TM run on FeMnZn4 [P4/mmm] finished: magnetization M = 0.9 μ_B/atom
r2SCAN+D3(BJ) run on GeS6Sc2Si [R3], in the unit cell of Sc2SiGeSe6 finished: computed smallest direct gap = 1.692 eV